Sn3Ge (Pmc2_1), temperature: 300, bands: hse06, doping: 20
functional: Boltzmann transport in two models of scattering (r2SCAN's bands fitted to HSE06's, with spin-orbit coupling)
two-signed thermopower at room temperature: 22 μV K⁻¹